Calculated properties

* Co2Ni3As2, slab model of the (010) surface, about 11 Å thick (on the ordered crystal's own axes), with Fe for the outermost Co: PBEsol electronic density of states near the Fermi level (within about 0.2 eV) 0.820 states/eV per atom, near-EF spin polarization -12.92 %, maximum local spin moment 2.471 μB
* HfPd5In4 (#123): r²SCAN+D3(BJ)-ATM+SOC electronic density of states near the Fermi level (within about 0.2 eV) 0.332 states/eV per atom